Calculated properties

A neutral H interstitial in wurtzite ZnO (space group P63mc) (36-atom cell, O-rich) was studied in DFT-PBEsol, where its defect formation energy equals 0.99 eV. Within r²SCAN+D3(BJ), a nanosheet of InGaSSe (space group R3m) (3 layers) is found to have a mean distance to the nearest neighbour of 2.492 Å, a height between the outermost atoms of 21.20 Å and a mean spacing of the layers of 8.114 Å. The (10-10) surface of BaCl2 (space group P-62m) (6.9 Å film) was studied in DFT-PBEsol, where its electron affinity equals 2.30 eV. Within DFT-PBE, the Ti<sub>2</sub>NbN<sub>3</sub> (001) surface (space group I4/mmm) (12.9 Å film) is found to have a surface energy of 1.32 J/m2. C-site B (B<sub>C</sub>) (site 3 of 4) in Si<sub>2</sub>CGe (space group P3m1) (1 in 12) was studied in PET-MAD-S 1.6 (machine-learned potential), where its substitution energy equals -0.59 eV. the TiGeSi (010) surface (space group Imm2) (7.0 Å film) was studied in vdW-DF-C09 (remark: doubtful: it includes the strain energy of another functional's geometry), where its surface energy equals 1.98 J/m2. the chalcopyrite CdSiAs<sub>2</sub> (110) surface (6.3 Å film) was studied in DFT-PBE, where its mean distance to the nearest neighbour equals 2.424 Å, its distance between the film's outermost nuclei equals 5.139 Å and its shortest distance between two atoms equals 2.279 Å. Within DFT-PBE, In-site Zn (Zn<sub>In</sub>) (next to 1 Ga and 3 Se) in In<sub>2</sub>Ga<sub>2</sub>SSe<sub>3</sub> (space group P3m1) (1 in 8) (remark: doubtful: it includes the strain energy of another functional's geometry) is found to have a substitution energy of 0.54 eV.